DFT results

Compound, Space group, System, Theory, Remark, Result
HfSi2C3, P3m1, "Ta substituting for Si (site 3 of 4), 1 in 16", DFT-HSE06, doubtful: it includes the strain energy of another functional's geometry, substitution energy 1.49 eV
(010)-oriented Mg5Rh6Bi surface, Cmmm, 6.6 Å film, DFT-HSE06, -, density of states within about 0.2 eV of the Fermi level 0.397 states/eV per atom
BaPdCl4, Pbcn, "gallium dopant on a palladium site, 1 in 4", DFT-HSE06, -, calculated gap between filled and empty levels 1.639 eV; net spin moment of the cell 1 μB; largest spin moment on one atom 0.752 μB
Nb10Si6C, P-31m, "neutral niobium monovacancy (site 3 of 3), 34-atom cell, from the pure elements", DFT-r2SCAN, -, formation energy 3.77 eV
Mn4Ni5PdCu2, I4mm, -, DFT-PBEsol, -, net magnetic moment 1.45 μB per atom
Hf2InB2, Cmmm, -, DFT (LDA), doubtful: it includes the strain energy of another functional's geometry, formation energy -0.67 eV per atom
Mg2Hg4S2Te3Se, P1, -, DFT-PBEsol, -, bulk modulus 45 GPa
Y2PtGa2, -, "(010) film, about 8 Å thick (on the ordered crystal's own axes)", DFT-PBEsol, -, density of states within about 0.2 eV of the Fermi level 0.661 states/eV per atom
UNi2Al3, Cmmm, -, rVV10, -, density of states within about 0.4 eV of the Fermi level 0.929 states/eV per atom; largest spin moment on one atom 1.716 μB
Mg4In2AsPN8, Pm, -, DFT-PBEsol, -, volume 12.4 Å³ per atom
Si7CGe6, R3, "gallium dopant on a silicon site (site 2 of 3), 1 in 14", GFN1-xTB (tight binding), -, calculated widest gap near the Fermi level 0.508 eV; calculated gap between filled and empty levels 0.000 eV
RhPt2Al3, P4/mmm, "(110) surface, 8.2 Å film", optB86b-vdW, -, work function 5.05 eV
TaIrNiZn, I-4m2, -, PBEsol+DMFT, -, largest lasting moment of a d shell in the paramagnet 0.060 μB; largest instantaneous moment of a d shell 1.017 μB
BaNiO2, Cmcm, -, r2SCAN+rVV10, -, formation energy -2.11 eV per atom
(0001)-oriented K4PdAs2 surface, R-3m, 9.2 Å film, DFT-HSE06, doubtful: it includes the strain energy of another functional's geometry, surface energy 0.15 J/m²
PrB4 (praseodymium tetraboride), P4/mbm, -, DFT-PBEsol, -, formation energy -0.63 eV per atom